Computed values

| Compound | Symmetry | Functional | Result |
|---|---|---|---|
| In2Au8Mg | Immm | r2SCAN meta-GGA | magnitude of CQ(In) 134 MHz; highest nuclear quadrupole resonance frequency of indium 22.3 MHz |
| SnPd9Zr2 | P4/mmm | r2SCAN meta-GGA | unscreened free-electron (Drude) plasma energy 2.23 eV; unscreened plasma energy (minimum over polarisation directions) 1.39 eV; position of the lowest plasmon resonance 9.15 eV; percentage of solar radiation absorbed by an opaque slab 41 %; light transmittance τv of a 10 nm layer 11 %; width of the hyperbolic region 0.00 eV |
| BiCoTh | F-43m | r2SCAN shifted to the HSE06 gap+SOC | RI (long-wavelength limit) 4.37; ε∞ 19.1; index of refraction n for 589 nm light 4.97; optical absorption edge at 1 μm⁻¹ (direct transitions only) 1.43 eV; computed E_onset − Eg 0.44 eV; optical absorption edge at 10 μm⁻¹ (direct transitions only) 1.72 eV |
| K2BeSnSe4 | I-4 | r2SCAN+rVV10 | atomic volume 27.8 Å3/atom |